First-principles data

- intermediate in the aqueous oxidation of the Si-H bond of Si(OSiH3)2(SiH3)-H (a cluster model of silicon's native oxide) by H2O2 with F⁻, 3 further explicit waters, etchant at 1 mol/L, its parts already together, multistep oxidation; at this point: adduct: ωB97M-V/SMD//B3LYP-D4 Wiberg bond index (WBI) for the Si-H bond to the departing group 0.85, q_IAO(central Si) 1.22 e, charge of the departing H atom in the intrinsic atomic orbital basis -0.21 e
- V_O defect in amorphous In-Zn oxide, In/Zn = 1/3: HISS (remark: a learned potential made the glass; not checked against measurements) sample-to-sample standard deviation of the long-range migration barrier out of the deepest site, charge state +2 0.24 eV
- OH⁻(aq) cleavage of the Si-O linkage in SiF3-OAl(OH)3⁻, a cluster representing Al silicate, 3 added explicit waters, c(etchant) = 1 mol/L, along the associative path: ωB97M-V/C-PCM//B3LYP-D4 (remark: this method missed its lab check; the change with temperature is unreliable; continuum solvation is poor at so high a charge; the metal has fewer neighbors than in many solids, so may react far more easily than its film; the metal may hold too few waters; forms with a further bridge, which can be much lower, were left out) log10 k (Eyring, per bond, k in s⁻¹, 80 °C, 1 M etchant) 2.9
- titanium at the Σ5 [001](310) symmetrical tilt grain boundary in fcc aluminum, solute coverage 0.99 atoms/nm²: r²SCAN (remark: this method missed its lab check) E_seg at the most stable site (reference: most stable site in bulk Al, negative = bound) -0.12 eV
- wurtzite GaN (space group P63mc), Mn on Ga's site next to a vacancy of N, charge +2, spin 3/2, about Cs symmetry, nucleus: Mn with 3 N at 1.90 to 1.91 Å, part of the defect and with the most spin: HSE (remark: transition-metal guests' couplings missed their lab check; may be spin-contaminated; the orbital term is left out, and may be large) ⁵⁵Mn isotropic hyperfine coupling constant -15.3 MHz, ⁵⁵Mn anisotropic hyperfine coupling b (A∥ = a + 2b) -20.1 MHz
- N on O's site near the interface of amorphous HfO2 on amorphous In3GaZn2O8, 6.4 Å into the amorphous In3GaZn2O8 from interface 1, at a site bonded to 1 Ga + 2 In + 1 Zn: HSE (remark: one site in one model) total spin magnetic moment (q = 0) 1 μ_B, length of the shortest bond formed by the N atom, with Ga, charge state 0 1.881 Å, IAO partial charge on N (charge state 0) -0.70 e, maximum on-site spin moment from Hirshfeld partitioning, on N, charge state 0 0.76 μ_B
- near-interface O interstitial at Al2O3 on Al0.25Ga0.75N(0001), interface 1: Ga-polar Al0.25Ga0.75N (0001) vs. amorphous Al2O3, site 3.8 Å inside the Al2O3, bonded to 2 Al + 1 O when charged 0, to 3 Al when charged -2: r²SCAN (remark: one site in one model; shallow levels aren't counted) stable defect charge at E_F − E_V = 0, with E_V that of Al0.25Ga0.75N 0.00 e, stable charge state for the Fermi level at the Al0.25Ga0.75N conduction band minimum -2 e
- W (space group Im-3m), randomly placed Zr atoms on W sites, 12.0 per 100 lattice sites: GGA-PBEsol typical nearest-neighbor distance d(Zr–Zr) 2.99 Å, typical separation of Zr from its nearest W neighbour 2.75 Å, typical nearest-neighbor distance d(W–W) 2.70 Å
- bare (111)-oriented rhodium surface, ordered monolayer of the carboxylic acid C12H25NO2 (R-COOH → RCOO* + ½ H2, R = 11-aminoundecyl), molecules packed at 4.6 per nm², 2 to a cell: rev-vdW-DF2 number of gauche dihedrals in the tail chains 0 per cell, mean molecule–substrate bond count 2 per molecule, mean d(O_mol–Rh_surf) 2.08 Å
- Cl-terminated Si(111) (one Cl per top-layer Si atom), O atom (bonded to 2 Si of the surface; one of 2 alike) of reacted RuO4 (split into ClO2Ru (with Cl from the slab, on Si) and 2 × O (on Si)), adsorbed at a surface density of 0.87 × 10¹⁴ per cm²: r2SCAN ΔSCF on r2SCAN+rVV10 geometries (remark: not checked against measurements; other products may be lower) O 1s XPS chemical shift referenced to the O atom bonded to Ru in the free RuO4 molecule -2.62 eV, initial-state component of the O 1s binding energy shift with respect to O bound to Ru in gaseous RuO4 -1.58 eV, final-state effect on the O 1s core-electron binding energy shift from O bonded to Ru in gaseous RuO4 -1.04 eV
- HCHO on the (111) face of iridium precovered by N,N′-dimethylacetamidinate at 2.5 per nm², 1.61 nm² cell, Me-amd: N,N'-dimethylacetamidinate: optB88-vdW//rev-vdW-DF2 (remark: the same calculation in rev-vdW-DF2 missed its lab check on clean surfaces) surface binding energy of the adsorbate, E_b (negative if bound) -1.12 eV
- 4H-carborundum (space group #186), Ti substituting for Si neighboring P substituting for C, energetically preferred configuration in each charge state: r²SCAN (remark: not checked against measurements) lowest eigenvalue of the elastic dipole tensor in charge state 0 (positive for lattice expansion) 13.2 eV, intermediate principal elastic dipole component, charge 0 (sign convention: positive = expansive) 28.2 eV, largest principal value of the elastic dipole tensor in charge state 0 (positive for lattice expansion) 30.1 eV